{"formula": "Ti₂GaSi₃", "sg": "Pmma", "xc": "r2SCAN", "net spin moment [μB per atom]": 0.00}